With DFT (r2SCAN), we obtain for the (10$\bar{1}$4) surface plane of NdZnSn [P6$_3$/mmc, #194] (terminated by Zn over Sn, Sn, Zn and 4 Nd) a surface relaxation Δz of the outer Zn atoms (relative to the slab center, outward positive) of -0.54 angstrom. Calculations on the (011) surface of Ca3Zn9Al2 [Immm] (ending in half a plane of Zn over Zn and CaZnAl) with DFT (r2SCAN) yield a surface relaxation Δz of the outer Zn atoms (relative to the slab center, outward positive) of -0.43 angstrom. With DFT (r2SCAN), we obtain for the (001) surface of K2NaCo(CN)6 [P21/c] (ending in N over K and C) a surface relaxation Δz of the outer N atoms (relative to the slab center, outward positive) of 0.04 angstrom. Calculations on the (102) surface of AgVF6 [P42/mcm] (ending in F over F and F) with DFT (r2SCAN) yield a surface relaxation Δz of the outer F atoms (relative to the slab center, outward positive) of -0.46 angstrom.